Computed values

| Formula | Symmetry | Case | Functional | Remark | Electron affinity χ [eV] |
|---|---|---|---|---|---|
| Bi2S3 | R-3c | (0001) surface, 6.2 Å film | PBEsol+D3(BJ) | - | 3.9 |
| barium manganese fluoride(010) slab | Cmc2<sub>1</sub>, no. 36 | film 15.1 angstroms in thickness | LDA+U | not the ground state | 2.0 |